SrMg2H6 [P-31m], biaxial ε∥ = -1.5%, (11-20) plane by HSE06 (remark: without LO-TO splitting) => maximum zone-center phonon frequency (no LO-TO splitting) 1366 1/cm
ordered Hf0.5Zr0.5O2 [C2/m], in the HfTiO4 lattice by HSE06 => computed electronic band gap 5.94 eV
NaAgAl2S4 [I-4] by PBEsol => harmonic mean of the directional hole effective masses 1.767 m_0, polycrystalline shear modulus in the Voigt-Reuss-Hill approximation 16.26 GPa, E_VRH 44.51 GPa, elastic modulus C11 83.13 GPa, elastic modulus C12 49.08 GPa
In2Ga3As3Bi2 [R3m] by PBEsol => V/N 28.4 Å^3/atom
BeZn2CdSeTe3 [Pm], pressurized to 2 GPa by PBEsol (remark: without LO-TO splitting) => maximum zone-center phonon frequency (no LO-TO splitting) 487 1/cm
Mo2SnN [R3m] by PET-OMat-S (machine-learned potential) => enthalpy of formation 0.00 eV atom⁻¹
Zr3Te4 [R-3m] by optB86b-vdW => near-Fermi-level density of states (DOS, window half-width ≈ 0.2 eV) 0.785 states/eV per atom
Hf3TaPd2 [P4mm] by PBEsol+DMFT => largest long-lived d-shell local moment in the paramagnetic state 0.021 μB, largest instantaneous d-electron local moment 0.818 μB, m*/m_band 1.007
ordered PbGe0.5Si3.5 [Imm2] by HSE06 (remark: doubtful: it includes the strain energy of another functional's geometry) => enthalpy of formation 0.24 eV atom⁻¹
ordered Sr0.5Ca0.5ScPO [Pm] by LDA => V/N 21.4 Å^3/atom
Ge2SSe2Te [P3m1] by r2SCAN => near-Fermi-level density of states (DOS, window half-width ≈ 0.2 eV) 0.329 states/eV per atom
BaCa2LaNi [P4/mmm] by MACE-MPA-0 (machine-learned potential) => polycrystalline shear modulus in the Voigt-Reuss-Hill approximation 11.19 GPa, E_VRH 28.79 GPa, elastic modulus C11 32.91 GPa, elastic modulus C12 11.72 GPa, elastic modulus C13 18.28 GPa, elastic modulus C33 46.99 GPa
ordered InTe0.5Se0.5 [R3m] by PBEsol+D3 => frequency of the lowest Γ-point optical mode (negative values denote imaginary frequencies) 36.74 1/cm
Li2TlBiI4Br2 [P1] by r2SCAN => harmonic mean of the directional hole effective masses 0.725 m_0
Zr3Pt2LiZn3 [P-62m] by PBEsol => V/N 16.8 Å^3/atom
MgSiO3 (magnesium metasilicate) [R32] by rigid-ion Morse (force field) => elastic modulus C44 46.16 GPa, Voigt-Reuss-Hill Poisson ratio ν_VRH 0.343, polycrystalline longitudinal sound velocity 9.273 km s⁻¹, aggregate shear-wave velocity VS 4.532 km s⁻¹, ΘD (elastic) 725.9 K [expt.: MgSiO3 (orthorhombic): Poisson's ratio 0.216 (single crystal, 298 K, Hill average from single-crystal elastic constants, Brillouin scattering); MgSiO3 (perovskite, Pnma): longitudinal speed of sound 10.94 km/s (298 K, isotropic average), transverse speed of sound 6.49 km/s (298 K, ultrasonic); MgSiO3 (phase not stated): Debye temperature 710 K]
Cd2MgSeTe2 [C2] by r2SCAN (remark: without LO-TO splitting) => maximum zone-center phonon frequency (no LO-TO splitting) 273 1/cm
TiSn2S3Se3 [P3m1] by rVV10 => polycrystalline shear modulus in the Voigt-Reuss-Hill approximation 18.64 GPa, E_VRH 47.76 GPa, elastic modulus C11 106.8 GPa, elastic modulus C12 33.12 GPa, elastic modulus C13 15.85 GPa
LuVSe4 [I4_1/a] by HSE06 => density 6.168 g/cc, mean distance to the closest neighbouring atom 2.380 angstrom, cell length a 6.332 angstrom, cell parameter along the c axis 14.55 angstrom, average distance from Lu to its 8 nearest neighbors 2.956 angstrom
Mg2ZrSO3 [Cm] by PBEsol => V/N 14.8 Å^3/atom
wurtz-stannite copper zinc silicon sulfide by HSE06 => computed smallest valence-to-conduction band gap at the same k-point 2.715 eV [expt.: smallest direct gap 3.32 eV (wurtz-stannite, 300 K)]
Si (silicon) [Ia-3], under +5.4% shear between [001] and [110] by LAK => strain energy 13.14 meV atom⁻¹, τ_shear 4.174 GPa
Ti3Ru2Ir [P4/mmm] by PET-OMAD-S (machine-learned potential) => V/N 14.3 Å^3/atom
Sn3TaC [Pm-3m] by HISS => computed electronic band gap 0.00 eV
ScNbFe4 [F-43m] by r2SCAN => V/N 14.1 Å^3/atom
Cd5STe4 [I-4] by r2SCAN => frequency of the lowest Γ-point optical mode (negative values denote imaginary frequencies) 41.31 1/cm
LiPtH [P4/mmm] by HSE06 => near-Fermi-level density of states (DOS, window half-width ≈ 0.2 eV) 0.124 states/eV per atom, polycrystalline shear modulus in the Voigt-Reuss-Hill approximation 54.39 GPa, E_VRH 140.1 GPa, elastic modulus C11 361.4 GPa, elastic modulus C12 94.31 GPa, elastic modulus C13 35.23 GPa
Sr2Mg3O5 [Immm], +0.8% uniaxial strain along [001] by SevenNet-l3i5+D3(BJ) (machine-learned potential) => strain energy 0.465 meV atom⁻¹, uniaxial tensile stress (negative in compression) 1.424 GPa
RuSn2 [I4/mcm], biaxial ε∥ = -2%, (110) plane by WC => near-Fermi-level density of states (DOS, window half-width ≈ 0.2 eV) 0.688 states/eV per atom
PbCdSn2Se4 [P2/m], +1.5% axial strain along [100] at fixed cross-section by PBEsol => strain energy 1.528 meV atom⁻¹, uniaxial tensile stress (negative in compression) 1.241 GPa
Nb4MoAl [P4/mmm] by r2SCAN => enthalpy of formation -0.14 eV atom⁻¹
SrThCl6 [R-3] by MS0 => V/N 33.0 Å^3/atom